Calculated properties

With r2SCAN, we obtain for vacancy-compensated Mg-doped Pca2₁ HfO2, Mg on 6.25% of cation sites and vacancies on 3.12% of O sites ((001) film at -2% biaxial strain, one quasi-random Hf30Mg2O62 cell, single domain, axis 1 the long one and 3 along the polarization as counted from fluorite) (remark: not checked against measurements) a piezoelectric constant e33 of -0.09 C m⁻², a piezoelectric constant e31 of -0.09 C m⁻², a piezoelectric constant e32 of -1.13 C m⁻², a piezoelectric constant e15 of 0.22 C m⁻² and a piezoelectric constant e24 of 0.88 C m⁻². With PBEsol, we obtain for the polar Pca2₁ phase of HfO2 with 3.12 cat.% Sc and 3.12 cat.% V (stress-free, one quasi-random Hf30ScVO64 cell, single domain, axis 1 the long one and 3 along the polarization as counted from fluorite) (remark: not checked against measurements) a piezoelectric constant e33 of -1.48 C m⁻², a piezoelectric constant e31 of -2.36 C m⁻², a piezoelectric constant e32 of -1.76 C m⁻², a piezoelectric constant e15 of -0.35 C m⁻² and a piezoelectric constant e24 of 0.64 C m⁻². Calculations on polar orthorhombic (Pca21) HfO2 with Ba on 6.25% of the cation sites and W on 6.25% of the cation sites (stress-free, one quasi-random Hf28Ba2W2O64 cell, single domain, axis 1 the long one and 3 along the polarization as counted from fluorite) with r2SCAN (remark: not checked against measurements) yield a piezoelectric constant e33 of -2.05 C m⁻², a piezoelectric constant e31 of -3.60 C m⁻², a piezoelectric constant e32 of -1.89 C m⁻², a piezoelectric constant e15 of -0.56 C m⁻² and a piezoelectric constant e24 of 0.52 C m⁻². With r2SCAN+rVV10, we obtain for the polar Pca2₁ phase of Hf0.5Zr0.5O2 with 6.25 cat.% Mg and 12.5 cat.% Ta (stress-free, one quasi-random Hf13Zr13Ta4Mg2O64 cell, single domain, axis 1 the long one and 3 along the polarization as counted from fluorite) (remark: not checked against measurements) a piezoelectric constant e33 of -1.56 C m⁻², a piezoelectric constant e31 of -2.05 C m⁻², a piezoelectric constant e32 of -1.70 C m⁻², a piezoelectric constant e15 of -0.28 C m⁻² and a piezoelectric constant e24 of 0.65 C m⁻².